At the rev-vdW-DF2 level, CH3N(CH)CH2 adsorbed on Al-terminated RuAl(100) (remark: this method missed its lab check) shows a formation energy relative to CH4(g), NH3(g) and H2(g) of 2.92 eV.
According to optB88-vdW//rev-vdW-DF2, HN(CH3)2 adsorbed on Al/Ir-terminated IrAl(110) (remark: the same calculation in rev-vdW-DF2 missed its lab check) has an E_ad (negative = bound) of -1.26 eV and a formation energy relative to CH4(g), NH3(g) and H2(g) of 0.62 eV.
At the r²SCAN molecular dynamics level, the recoil ejection of SiF from the surface of F-modified (100) Si (2×1 reconstruction, starting termination of one Cl per dimer atom, 5.1 F-for-Cl substitutions per nm²) (kick along the outward normal to the group SiF as a whole, which has 3 Si-Si bonds to the surface and whose Si lies 1.93 Å below the highest atom, 1.18 nm² cell at 0 K, one trajectory after a recoil of 8.482 eV) shows a maximum substrate atom displacement at the moment of SiF escape of 1.38 angstrom.
At the TASK on r²SCAN geometries level, F-doped InGaZnO4 (R3m, 6.25% of O sites substituted, 3.1×10²¹ cm⁻³) (crystal with Ga and Zn in separate layers, periodic array of neutral dopants, site beside 1 Ga and 3 Zn, at the undoped r2SCAN lattice, site symmetry 3m, no spin-orbit coupling) (remark: the same calculation in HSE06 missed its lab check; another form is close in energy, and other methods may prefer it) shows a Fermi level position with respect to the valence band edge (E_F − E_v) of 4.609 eV, an increase in the optical absorption threshold energy of 1.946 eV, an optical (conductivity) effective mass of electrons of 0.650 m₀ and an unscreened plasma frequency of 2.55 eV.
At the DFT (r2SCAN) level, Sb_Al at the PSF on the (11-20) plane in AlN (space group P6_3mc, No. 186) (with a shift of 1/2[1-101], charge 0) (remark: not checked against measurements) shows a segregation energy at the site closest to the fault plane (negative = bound) of -1.582 eV.
At the transition-state theory on optB88-vdW//r²SCAN+rVV10 (no better than guessing on published processes) level, the initial uptake of RuO4 after the inhibitor 1,2,4-triazole (100 Pa; a full layer wherever it stays) on bare Ru(0001) surface versus a methylated amorphous SiO2 surface used to model SiOCH, with 2.8 Si-CH3 and 1.4 OH per nm² (precursor at 10 Pa) (remark: r2SCAN+rVV10 missed its lab check on sticking probabilities; first steps on ideal surfaces, not a film's selectivity; one patch of a glass that a learned potential made; the slab may have a lower form; this approach missed its lab check on selectivity; uptake on Ru(0001) may be too high; uptake on SiOCH may be too low) shows a log10 of the relative uptake rate on Ru(0001) versus SiOCH at 150 °C of 12.0, a log10 of the relative uptake rate on Ru(0001) versus SiOCH at 250 °C of 10.5 and a log10 of the relative uptake rate on Ru(0001) versus SiOCH at 350 °C of 9.5.
According to transition-state theory on HSE06-D3(BJ)//r²SCAN+rVV10, the reaction OH* + tBuCOOH → O2CtBu* + H2O (tBuCOOH = pivalic acid) on a-HfO2 (6.7 OH/nm²) (1.19 nm² cell, gas at 10 Pa) (remark: r2SCAN+rVV10 missed its lab check on sticking probabilities; an upper limit; no saddle was found; one patch of a glass that a learned potential made; other bonds change too; with estimated vibrations) has a log10(net TOF / s⁻¹) at 150 °C, without competing reactions of 4.4, a log10(net TOF / s⁻¹) at 250 °C, without competing reactions of 4.4, a log10(net TOF / s⁻¹) at 350 °C, without competing reactions of 4.3 and a log10(net TOF / s⁻¹) at 450 °C, without competing reactions of 4.3.
At the r²SCAN+rVV10 level, one N2 molecule in methyl-terminated OSG (SiCOH) with Me/Si = 1.0 (Si22C22O33H66 cell) (at one cell's lowest site, centred 2.64 Å from the nearest atom of the undisturbed glass, closest contact N to H 2.56 Å, at rest) (remark: the glass is a bond-switching model) shows a sum of the net Bader charges of the molecule's atoms of -0.02 e, a bond distance within the molecule of 1.112 angstrom, a largest atomic displacement u_max (glass atoms only) of 0.34 angstrom and a glass deformation energy E_def of 0.02 eV.